| crystal | system | functional | remark | kH/kD for the reverse reaction at 125 °C | kH/kD for the reverse reaction at 400 °C |
|---|---|---|---|---|---|
| a Ge dangling bond (backed by two Ge and one Si) near the interface of SiO2 on relaxed Si0.25Ge0.75(001) | 0.5 Å into the Si0.25Ge0.75 from interface 2, total charge +1, reaction: Ge-H → bare Ge + H in a nearby bond | r²SCAN + harmonic transition-state theory | one path at one site in one model; the products have a lower arrangement; only H's modes are counted; no tunnelling; the same calculation in HSE06 missed its lab check | 2.0 | 1.6 |
| O vacancy near the interface of SiO2 on the polar faces of 4H-SiC | 5.2 Å into the amorphous SiO2 from interface 1, the Si face, (0001), of 4H-SiC against SiO2, total charge 0, reaction: Si-Si + a free H atom → Si• + H-Si, or a bridge of H | r²SCAN + harmonic transition-state theory | one path at one site in one model; more than one step, with one saddle converged; only H's modes are counted; no tunnelling; not checked against measurements | 4.5 | 2.3 |
| regular O atom near the interface of Al2O3 on As-terminated In0.5Ga0.5As(001) | 1.5 Å into the amorphous Al2O3 from interface 1, the upper As-terminated (001) face of In0.5Ga0.5As against Al2O3, total charge +1, reaction: H in a bond of the channel → H on the interface's O | r²SCAN + harmonic transition-state theory | one path at one site in one model; an end point may not be fully relaxed; more than one step, with one saddle converged; only H's modes are counted; no tunnelling; not checked against measurements | 4.5 | 2.5 |
| vacant N site near the interface of SiO2 on both polar faces of GaN | 3.9 Å into the GaN from interface 1, the Ga face, (0001), of GaN against SiO2, total charge +1, reaction: the N vacancy + H2 → 2 H on its cations | r²SCAN + harmonic transition-state theory | one path at one site in one model; the H2 is bound to the site; the products have a lower arrangement; only H's modes are counted; no tunnelling; not checked against measurements | 1.2 | 1.3 |
| an O vacancy near the interface of SiO2 on Si(001) (model 3) | 5.7 Å into the amorphous SiO2 from interface 1, total charge 0, reaction: Si-Si + NH3 → Si-NH2 + H-Si | r²SCAN + harmonic transition-state theory | one path at one site in one model; an end point may not be fully relaxed; may include a change elsewhere in the stack; more than one step, with one saddle converged; only H's modes are counted, with one too many at the saddle; no tunnelling; not checked against measurements | 0.6 | 0.7 |